First-principles data

When Li substituting for Mg (Li_Mg) (site 1 of 5) in ordered Mg0.625Zn0.375O (P3m1) (1 in every 15 substituted) is calculated with PBEsol (remark: doubtful: the moment doesn't fit the electron count, so bands are partly filled on this k-mesh), the net spin moment of the cell is 0.837 μB and the largest spin moment on one atom is 0.072 μB.